DFT results

LiMgTa2HO4 (space group P-6c2) was studied in DFT-r2SCAN, where its modulus of rigidity (G) equals 88 GPa and its Young's modulus equals 220 GPa.
BeSiN2 (space group Pmc21) was studied in r2SCAN+rVV10, where its modulus of rigidity (G) equals 190 GPa and its Young's modulus equals 452 GPa.
AuSi3C4As (space group P3m1) was studied in DFT-r2SCAN, where its modulus of rigidity (G) equals 122 GPa and its Young's modulus equals 301 GPa.
Within DFT-PBEsol, K3C4S (space group R-3m) is found to have a modulus of rigidity (G) of 25 GPa and a Young's modulus of 61 GPa.
Ba6SrYb2Al6O18 (space group R-3m) was studied in DFT-r2SCAN, where its modulus of rigidity (G) equals 55 GPa and its Young's modulus equals 140 GPa.
Within DFT-r2SCAN, AgPa3O2N4 (space group R-3m) is found to have a modulus of rigidity (G) of 49 GPa and a Young's modulus of 135 GPa.
Li2PtAl (space group F-43m) was studied in DFT-r2SCAN, where its modulus of rigidity (G) equals 41 GPa and its Young's modulus equals 106 GPa.
Within r2SCAN+rVV10, LiInTe2 (space group Pmc21) is found to have a modulus of rigidity (G) of 11 GPa and a Young's modulus of 30 GPa.
AcTe (space group Pm-3m) was studied in DFT-r2SCAN, where its modulus of rigidity (G) equals 32 GPa and its Young's modulus equals 81 GPa.
Sc4Zr2Si3B3Se3 (space group P-62m) was studied in DFT-r2SCAN, where its modulus of rigidity (G) equals 100 GPa and its Young's modulus equals 240 GPa.
Sc2BiS (space group R-3m) was studied in DFT-r2SCAN, where its modulus of rigidity (G) equals 48 GPa and its Young's modulus equals 120 GPa.
HfP2O7 (space group P21/c) was studied in DFT-r2SCAN, where its modulus of rigidity (G) equals 32 GPa and its Young's modulus equals 83 GPa.
Li2Zr4N5 (space group P-3m1) was studied in DFT-r2SCAN, where its modulus of rigidity (G) equals 140 GPa and its Young's modulus equals 339 GPa.
Within DFT-r2SCAN, ScIrAl (space group Cmcm) is found to have a modulus of rigidity (G) of 62 GPa and a Young's modulus of 163 GPa.
VNiGa (space group F-43m) was studied in DFT-r2SCAN, where its modulus of rigidity (G) equals 80 GPa and its Young's modulus equals 208 GPa.
Within DFT-r2SCAN, Cs4CaP (space group P4/nmm) is found to have a modulus of rigidity (G) of 3 GPa and a Young's modulus of 7 GPa.